First-principles data

LDA gives a two-dimensional structure of GeSb2SeTe3 (uniaxially strained in-plane by +1.2%, normal to a shortest lattice vector) a calculated bandgap energy of 0.54 eV. Experiment gives Ir (cubic, Fm-3m) a density of 22.5 g/cm³. PBE gives Ir (Fd-3m) a theoretical density of 20.42 g cm⁻³, an average nearest-neighbor distance of 2.697 angstrom, an a-axis lattice constant of 7.212 angstrom and a mean distance between the Ir site and its first-shell neighbors of 2.820 angstrom. PBE gives L12 MnNi3 (Pm-3m, no. 221) (remark: doubtful) an avg. Fermi velocity vF of 2.389 10⁵ m/s. PBE predicts that TiV2NbO8 (Cmmm) (-0.5% uniaxial strain along [100]) has a density of states N(E) averaged over approximately EF ± 0.4 eV of 0.449 states/eV per atom, a spin polarization near EF of 91.79 %, a maximum site-projected spin moment of 1.353 μ_B, a strain energy of 0.401 meV per atom and a uniaxial stress σ (positive in tension) of -2.139 GPa. AM05 gives trigonal AuCu9Sn2 (P3m1, no. 156) (remark: doubtful: it includes the strain energy of another functional's geometry) an enthalpy of formation of 0.32 eV per atom. PBEsol gives TiSi3O8 (Cmmm) (on the lattice of SnSi3O8) (remark: doubtful) an effective mass of electrons of 1.94 m₀. LDA predicts that TiMo (Cmmm) (at 12 GPa) has a density of states at the Fermi energy of 0.959 states/eV per atom and an avg. Fermi velocity vF of 5.427 10⁵ m/s. rev-vdW-DF2 gives tetragonal BaClK3Se2 (P4/mmm, no. 123) a shear modulus (VRH average) of 11.19 GPa, a Hill Young's modulus EH of 28.37 GPa, an elastic stiffness constant C11 of 48.58 GPa, an elastic stiffness constant C12 of 6.93 GPa and an elastic stiffness constant C13 of 3.99 GPa. PBEsol gives trigonal ordered HgS0.5Te0.5 (P3m1, no. 156) (+1% [0001] uniaxial strain) a wavenumber of the lowest-lying optical phonon at the Brillouin zone centre (negative if imaginary) of 17.58 cm-1. PBE+U gives hexagonal Cs3F9Mn2Zn (P63/mmc, no. 194) a maximum site-projected spin moment of 4.670 μ_B. PET-MAD-S 1.6 (machine-learned potential) predicts that Zn6STe5 (P-4m2) (remark: without LO-TO splitting) has a maximum zone-center phonon frequency (no LO-TO splitting) of 271 cm-1. vdW-DF-C09 predicts that Ag4CuAuIn2 (Pmm2) (on the lattice of Ag4CuNiIn2) has a density of states N(E) averaged over approximately EF ± 0.2 eV of 0.295 states/eV per atom.